DFT results

- α-cristobalite SiO2(101) with 4.9 single silanols per nm², band of the C-C stretch of CH bonded to two C and Hf (mixed with the bend of CH bonded to two C and Hf; C-C stretch of CH3 bonded to C; the 3rd highest in wavenumber of 3 such; 2 modes per cell) at the reacting site after the step O-H* + Hf(MeCp)2Me(OMe) → O-Hf(MeCp)2Me* + MeOH, 1.6 nm² cell: DFT-PBEsol (remark: the product may have lower forms) mean length of the stretching bonds 1.417 Å